{"formula": "a shorted capacitor of tetragonal (P4mm) KNbO3 (001) between Co-ended CoAl(001) electrodes", "case": "16 cation planes thick, ending in NbO2 below and KO above, CsCl-type CoAl strained to fit the film, abrupt single-domain model, polarized toward the top interface", "xc": "r2SCAN+rVV10", "remark": "not checked against measurements; carriers spilled into the film in r2SCAN+rVV10, so barriers and fields reflect a pinned band edge, not the interface", "zero-field P_⊥ of the film-center structure [μC/cm²]": 30.5, "mid-film electric displacement [μC/cm²]": 29.6}
{"formula": "metal–ferroelectric–metal stack (P4mm KNbO3 (001) film, RuAl (001) electrodes with Ru termination, short-circuited)", "case": "16 cation planes thick, NbO2 bottom and KO top terminations, RuAl electrodes in the CsCl structure coherently strained to the film, atomically sharp monodomain model, downward polarization (away from the top interface)", "xc": "r2SCAN+rVV10", "remark": "not checked against measurements; the electrode is strained by up to 5.8%; carriers spilled into the film in r2SCAN+rVV10, so barriers and fields reflect a pinned band edge, not the interface", "zero-field P_⊥ of the film-center structure [μC/cm²]": 32.0}
{"formula": "shorted capacitor of polar (Pca21) Hf0.5Zr0.5O2 (001) on Ti-ended TiN(111) and under Nb-ended NbN(111)", "case": "8 cation planes thick, ordered alloy, rock-salt TiN and rock-salt NbN strained to fit the film, abrupt single-domain model, polarization counted from cubic fluorite, polarized toward the top interface", "xc": "r2SCAN+rVV10", "remark": "not checked against measurements; an electrode reconstructed", "polarization along the film normal for the mid-film structure at zero electric field, with respect to cubic fluorite [μC/cm²]": 49.3, "mid-film electric displacement [μC/cm²]": 47.9, "ε_zz at the film center (relative to bulk at the same in-plane lattice) [%]": 0.1}
{"formula": "(001)-oriented polar orthorhombic Hf0.5Zr0.5O2 (space group Pca2_1) between short-circuited (0001)-oriented titanium electrodes", "case": "d = 8 cation planes, ordered cation sublattice, hcp Ti strained to be commensurate with the film, one domain, abrupt junctions, P referred to the cubic fluorite parent phase", "xc": "r2SCAN+rVV10", "remark": "not checked against measurements; the film became distorted at an interface", "polarization along the film normal for the mid-film structure at zero electric field, with respect to cubic fluorite [μC/cm²]": 50.4, "mid-film electric displacement [μC/cm²]": 49.1, "ε_zz at the film center (relative to bulk at the same in-plane lattice) [%]": 0.2, "average out-of-plane polar off-centering of cations relative to anions in the bulk [Å]": 0.29}
{"formula": "(001)-oriented polar orthorhombic Hf0.5Zr0.5O2 (space group Pca2_1) between short-circuited (110)-oriented molybdenum electrodes", "case": "8 cation planes, ordered alloy film, bcc Mo strained in-plane to the film, monodomain with abrupt interfaces, P from cubic fluorite, top electrode's first atomic layer swapped entirely for Nb, down-polarized (away from the top interface)", "xc": "r2SCAN+rVV10", "remark": "not checked against measurements", "polarization along the film normal for the mid-film structure at zero electric field, with respect to cubic fluorite [μC/cm²]": 59.3, "mid-film electric displacement [μC/cm²]": 60.8, "ε_zz at the film center (relative to bulk at the same in-plane lattice) [%]": -0.2, "average out-of-plane polar off-centering of cations relative to anions in the bulk [Å]": 0.29}